DFT results

ωB97M-V//ωB97X-D3(BJ) gives gaseous MoF⁺ (cation of: molybdenum monofluoride) a 2S+1 (ground state) of 5. ωB97M-V//ωB97X-D3(BJ) gives gaseous RuClBr⁻ (anion of: bromochlororuthenium) a 2S+1 (ground state) of 4. ωB97M-V//ωB97X-D3(BJ) gives gaseous FeBr2⁻ (anion of: iron dibromide) a 2S+1 (ground state) of 4. ωB97M-V//ωB97X-D3(BJ) predicts that gaseous Rh(N2)⁻ (anion of: (dinitrogen)rhodium) has a 2S+1 (ground state) of 1. ωB97M-V//ωB97X-D3(BJ) predicts that gaseous NiCpF⁻ (anion of: (cyclopentadienyl)fluoronickel) has a 2S+1 (ground state) of 2. ωB97M-V//ωB97X-D3(BJ) gives gaseous IrO2⁺ (cation of: iridium dioxide) a 2S+1 (ground state) of 1. ωB97M-V//ωB97X-D3(BJ) gives gaseous RuO(OH)⁺ (cation of: hydroxooxoruthenium) a 2S+1 (ground state) of 1. ωB97M-V//ωB97X-D3(BJ) predicts that gaseous TiClI (name: chloroiodotitanium) has a 2S+1 (ground state) of 3. ωB97M-V//ωB97X-D3(BJ) predicts that gaseous OsS3⁻ (anion of: osmium trisulfide) has a 2S+1 (ground state) of 2. ωB97M-V//PBE0-D3(BJ) predicts that gaseous BH has a ground-state 2S+1 of 1. ωB97M-V//ωB97X-D3(BJ) gives gaseous GaH(OiPr)⁻ (anion of: hydrido(isopropoxo)gallium) a 2S+1 (ground state) of 1. ωB97M-V//ωB97X-D3(BJ) predicts that gaseous WCp(CO)⁺ (cation of: carbonyl(cyclopentadienyl)tungsten) has a 2S+1 (ground state) of 3. ωB97M-V//ωB97X-D3(BJ) gives gaseous CoCl(CO)⁺ (cation of: carbonylchlorocobalt) a 2S+1 (ground state) of 4. ωB97M-V//ωB97X-D3(BJ) predicts that gaseous Mo(allyl)3⁺ (cation of: tris(allyl)molybdenum) (remark: a ground state's spin is unsure) has a 2S+1 (ground state) of 1. ωB97M-V//ωB97X-D3(BJ) predicts that gaseous CoH2Cl⁻ (anion of: chlorodihydridocobalt) has a 2S+1 (ground state) of 4. ωB97M-V//ωB97X-D3(BJ) predicts that gaseous GaMe(SMe)⁻ (anion of: (methanethiolato)(methyl)gallium) has a 2S+1 (ground state) of 1. ωB97M-V//PBE0-D3(BJ) predicts that gaseous ReI5 has a ground-state 2S+1 of 3. ωB97M-V//ωB97X-D3(BJ) gives gaseous InCl(OH2) (name: aquachloroindium) a 2S+1 (ground state) of 1. ωB97M-V//ωB97X-D3(BJ) gives gaseous HfI3⁺ (cation of: hafnium triiodide) a 2S+1 (ground state) of 1. ωB97M-V//ωB97X-D3(BJ) gives gaseous IrCl3⁻ (anion of: iridium trichloride) (remark: a ground state's spin is unsure) a 2S+1 (ground state) of 2. ωB97M-V//PBE0-D3(BJ) predicts that gaseous RhCp(CO)(CNMe) (CNMe: methyl isocyanide) has a ground-state 2S+1 of 1. ωB97M-V//PBE0-D3(BJ) gives gaseous Cu(tfac) (tfac: trifluoroacetylacetonato) a ground-state 2S+1 of 1. ωB97M-V//ωB97X-D3(BJ) gives gaseous SiCl(CH2)(CH3)2 a multiplicity of the electronic ground state of 2. ωB97M-V//PBE0-D3(BJ) gives gaseous IrCp(CO)(PF3) a ground-state 2S+1 of 1.